HISS gives orthorhombic As1 Bi1 Ca1 Sr1 Zn1 [#36] a volume per atom of 28.0 Å³/atom. DFT-PBEsol gives LaPdGa [C2/m] a volume per atom of 21.2 Å³/atom. rMS-RPBEl predicts that HgScAu2Si2 [Amm2] has a volume per atom of 18.3 Å³/atom. SOGGA gives rhombohedral Ga3 In2 N3 Sb2 [#160] a volume per atom of 17.8 Å³/atom.